Computed values

- a vacancy of Te beside a vacancy of Te in the same plane in free-standing monolayer GaTe: r2SCAN+rVV10 stable charge state at midgap Fermi level 0.00 e